Calculated properties

Task: estimate the HSE06@PBE result for GaN [P63/mmc, no. 194].
Answer: computed E_g^dir 2.425 eV
As measured, GaN (wurtzite, P63mc) has a band gap of 3.39 eV (298 K).

Task: estimate the GGA-PBEsol result for HfZr2TiO8 [Pm, no. 6] (uniaxial strain ε = +1.2% along [100]).
Answer: computed E_g^dir 3.486 eV

Q: What does HSE06 hybrid DFT give for a nanosheet of Bi3Sb3Se2STe6?
A: The computed E_g^dir is 1.599 eV.

Task: estimate the vdW-DF-C09 result for MoSSe [P3m1, no. 156].
Answer: computed E_g^dir 0.970 eV

Q: What does r2SCAN meta-GGA give for NaLaHf2O6 [I-42m, no. 121] (under biaxial strain of +2% in the (110) plane)?
A: The computed E_g^dir is 4.427 eV.

Task: estimate the GGA-PBE result for Na3VO4 [I-42m, no. 121].
Answer: computed E_g^dir 4.002 eV

Task: estimate the HSE06@PBE result for PbCd5Se6 [P3m1, no. 156].
Answer: computed E_g^dir 1.518 eV

Task: estimate the r2SCAN meta-GGA result for Ba2ZrS4 [I4/mmm, no. 139] (under biaxial strain of +0.5% in the (001) plane).
Answer: computed E_g^dir 1.069 eV

Task: estimate the GGA-PBE result for TiSiO4 [Cmmm, no. 65].
Answer: computed E_g^dir 1.068 eV

Q: What does r2SCAN meta-GGA give for LuPb2SbO6 [P4/mmm, no. 123] (remark: doubtful)?
A: The computed E_g^dir is 0.923 eV.

Task: estimate the WC result for BaCaTi2O6 [P4mm, no. 99] (keeping the BaSrTi2O6 lattice).
Answer: computed E_g^dir 2.253 eV

Q: What does HSE06@PBE give for kieserite-type MgH2SeO5?
A: The computed E_g^dir is 5.431 eV.

Q: What does GGA-PBEsol give for ZrSi4C5 [P3m1, no. 156]?
A: The computed E_g^dir is 0.758 eV.

Task: estimate the GW (G0W0@PBE) result for rock-salt PbSe [Fm-3m].
Answer: computed E_g^dir 0.596 eV
In experiments on PbSe (Fm-3m), the smallest direct gap is 0.29 eV (rocksalt, 300 K, direct).

Q: What does GGA-PBE give for Al3AsSb2 [I-4m2, no. 119]?
A: The computed E_g^dir is 0.942 eV.

Task: estimate the LDA (VWN) result for LaCuOS [P4/nmm, no. 129].
Answer: computed E_g^dir 1.582 eV
Experimentally, it has a band gap of 3.1 eV (298 K).